Calculated properties

Q: What does PBEsol give for a single Co adatom on one layer of pseudomorphic Ru on Mo(110) (remark: not checked against measurements; the adatom is partly embedded, or the surface buckles under it; probably depends on the cell's size; the added element's arrangement is assumed)?
A: The hopping diffusion barrier E_hop along the lowest-barrier direction is 0.441 eV and the barrier for replacement of a surface-layer atom by the adatom (exchange process) is 0.551 eV.

Q: What does RPBE give for one Re adatom on a bare (010)-oriented NiSi surface (Pnma cell with its shortest axis along b) (remark: the same calculation in r2SCAN+rVV10 missed its lab check on barriers; probably depends on the cell's size; the thin slab distorts; the surface is metastable, as it has a lower form)?
A: The hopping diffusion barrier E_hop along the lowest-barrier direction is 2.382 eV.

Task: estimate the HSE06//r2SCAN+rVV10 result for an isolated In adatom on a 1T-SnS2 monolayer (remark: the same calculation in r2SCAN+rVV10 missed its lab check on barriers; the program warned about an electronic state; may depend on the cell and k-mesh).
Answer: hopping diffusion barrier E_hop along the lowest-barrier direction 0.105 eV

Q: What does RPBE give for a single Re adatom on Ti(0001) (remark: the same calculation in r2SCAN+rVV10 missed its lab check on barriers)?
A: The hopping diffusion barrier E_hop along the lowest-barrier direction is 0.245 eV.

Task: estimate the PBEsol result for one Co atom adsorbed on two Mo monolayers grown pseudomorphically on Ru(0001) (remark: not checked against measurements; functionals disagree on its spin; the added element's arrangement is assumed).
Answer: hopping diffusion barrier E_hop along the lowest-barrier direction 0.260 eV and adatom migration barrier for hopping in the second most favorable direction 0.471 eV

Q: What does PBEsol give for a single S adatom on the Al(100) surface (remark: the same calculation in r2SCAN+rVV10 missed its lab check on barriers)?
A: The hopping diffusion barrier E_hop along the lowest-barrier direction is 0.228 eV.

Q: What does RPBE give for a single Sb adatom on the W(211) surface (remark: the same calculation in r2SCAN+rVV10 missed its lab check on barriers)?
A: The hopping diffusion barrier E_hop along the lowest-barrier direction is 0.360 eV and the adatom migration barrier for hopping in the second most favorable direction is 1.180 eV.

Task: estimate the PBEsol result for a single Na adatom on monolayer 1T-PtS2 (remark: the same calculation in r2SCAN+rVV10 missed its lab check on barriers).
Answer: hopping diffusion barrier E_hop along the lowest-barrier direction 0.084 eV

Q: What does r2SCAN+rVV10 give for a single Ir adatom on the Hf(0001) surface (remark: this method missed its lab check on barriers; the program warned about an electronic state; the slab's magnetism may be an artefact)?
A: The hopping diffusion barrier E_hop along the lowest-barrier direction is 0.342 eV.

Q: What does RPBE give for a single Al adatom on Ag(111) under 1.5% of biaxial tension (remark: not checked against measurements)?
A: The hopping diffusion barrier E_hop along the lowest-barrier direction is 0.033 eV and the barrier for replacement of a surface-layer atom by the adatom (exchange process) is 0.325 eV.

Q: What does RPBE give for a single Zr adatom on the Pt(111) surface (remark: the same calculation in r2SCAN+rVV10 missed its lab check on barriers)?
A: The hopping diffusion barrier E_hop along the lowest-barrier direction is 0.176 eV.

Task: estimate the r2SCAN+rVV10 result for one Ta adatom on strained Ir(111) (εxx = εyy = +1.5%) (remark: not checked against measurements).
Answer: hopping diffusion barrier E_hop along the lowest-barrier direction 0.591 eV

Task: estimate the PBEsol result for a single P adatom on uncoated InAs(110) (remark: the same calculation in r2SCAN+rVV10 missed its lab check on barriers; the adatom is metastable, as it's lower once it enters or rearranges the surface; it may sink or react before it hops; probably depends on the cell's size).
Answer: hopping diffusion barrier E_hop along the lowest-barrier direction 0.516 eV

Task: estimate the RPBE result for a single Al adatom on Cu(100) under 1.5% of biaxial tension (remark: not checked against measurements).
Answer: hopping diffusion barrier E_hop along the lowest-barrier direction 0.493 eV and barrier for replacement of a surface-layer atom by the adatom (exchange process) 0.450 eV

Task: estimate the r2SCAN+rVV10 result for a single Re adatom on uncoated RuAl(110) (remark: this method missed its lab check on barriers; the slab's magnetism may be an artefact).
Answer: hopping diffusion barrier E_hop along the lowest-barrier direction 1.510 eV

Q: What does PBEsol give for an individual silver atom adsorbed on the (111) surface of rhodium under an equibiaxial compressive strain of 3% (remark: not checked against measurements)?
A: The hopping diffusion barrier E_hop along the lowest-barrier direction is 0.078 eV.